First-principles data

Calculations on wurtsalt ZrZnN2 with G₀W₀@r²SCAN (with r²SCAN's spin-orbit coupling added) yield a calculated ΔEg (direct minus fundamental, SOC-corrected G0W0) of 0.71 eV.
Calculations on MgBaSbF in #129 with G₀W₀@r²SCAN (with r²SCAN's spin-orbit coupling added) yield a calculated ΔEg (direct minus fundamental, SOC-corrected G0W0) of 0.00 eV.
With G₀W₀@r²SCAN (with r²SCAN's spin-orbit coupling added), we obtain for Bi4Ta2O11 in P-1 a calculated ΔEg (direct minus fundamental, SOC-corrected G0W0) of 0.00 eV.
Calculations on beta-Sr2SiO4 in #14 with G₀W₀@r²SCAN (with r²SCAN's spin-orbit coupling added) yield a calculated ΔEg (direct minus fundamental, SOC-corrected G0W0) of 0.03 eV.